Simulation summary

Q: What does CCSD(T)//ωB97X-D3(BJ) give for the gas-phase electron-impact dissociative ionization OsOF4 + e⁻ → F⁺ + OsOF3 + 2e⁻ (remark: not checked against measurements; some of this molecule's thresholds have a large triples correction)?
A: The thermodynamic threshold (T = 0 K) is 20.94 eV.

Task: estimate the HSE06 result for a sodium–hafnium defect pair (Na_i–Hf_Si) in α-quartz SiO2 in P3_221 (charge 0, spin 1/2, about C1 symmetry, nucleus: O with 2 Si at 1.62 to 1.63 Å, 3.39 Å from the atom with the most spin) (remark: this charge is never the stable one).
Answer: Np↑ − Np↓ in the atom's PAW sphere 0.007 electrons